DFT results

compound & case & method & remark & breaking C-H bond distance at the TS [angstrom] & length of the forming H-O bond in the transition state [angstrom] & magnitude of the imaginary frequency at the transition state in the rigid-slab approximation [cm⁻¹] & net charge on the adsorbate at the saddle point (Bader partitioning) [e] & ZPVE correction to the forward barrier height [eV] \\
\hline
the reaction cymene* + O* → cyclo[C(C(CH3)2)CHCHC(CH3)CHCH]* + OH* on Ru(10-11) & cymene: p-cymene & rev-vdW-DF2 & the barrier may be too low, as DFT didn't follow the whole path & 1.48 & 1.15 & 945 & -0.97 & -0.12 \\